Computed values

According to derived from r²SCAN and from AFQMC on cohesion (with the RPA's size correction), chalcopyrite BeSiN<sub>2</sub> has a cohesive energy by AFQMC per volume of 0.709 eV/Å³.